HSE06 gives monoclinic NbTeBr3 (#13) a theoretical Eg (direct) of 1.67 eV and a theoretical fundamental gap including spin–orbit effects of 1.54 eV.
HSE06 gives monoclinic ScTb3S6 (#5) (remark: 4f levels left out) a theoretical Eg (direct) of 2.58 eV.
HSE06 predicts that tetragonal Cu2AgLiI4 (#111) has a theoretical Eg (direct) of 3.07 eV.
r2SCAN gives triclinic Ti2Zr2O7 (#2) a theoretical Eg (direct) of 0.60 eV.
r²SCAN+U gives monoclinic Co2K2Cs3F12 (#6) a theoretical Eg (direct) of 0.74 eV.
Experimentally, Cs2Te (Pnma) has a band gap of 3.3 eV. HSE06 predicts that Cs2Te (Pnma) has a theoretical Eg (direct) of 2.56 eV.
HSE06 gives tetragonal Ti3La2Ag2O10 (#139) a theoretical Eg (direct) of 3.73 eV.
r²SCAN+rVV10 predicts that MnRh2Se4 (Fd-3m) has a theoretical Eg (direct) of 0.71 eV.